Simulation summary

crystal & space group & functional & energy of formation [eV per atom] \\
\hline
CsAcHfS4 & P21/m & r2SCAN+rVV10 & -1.99 \\
BaO$_5$PdSr$_2$ & Immm & r2SCAN & -2.25 \\
Na4CuPu3S8 & R-3m & r2SCAN & -1.58 \\
Br$_6$CsSrV & P312 & r2SCAN+U+rVV10 & -1.68 \\